* amorphous InGaZnO4 of low density (4.75 g/cm³), O atom (bonded to 1 In and 3 Zn; 3.28 Å from the defect) at interstitial H (charge +1; as a hydroxyl; nearest metals In at 2.6 Å, In at 2.6 Å, Ga at 2.8 Å, Zn at 3.4 Å and In at 3.5 Å): r2SCAN (remark: such values missed their lab check; a learned potential made the glass) quadrupole coupling C_Q of ¹⁷O 2.17 MHz, field-gradient asymmetry η 0.67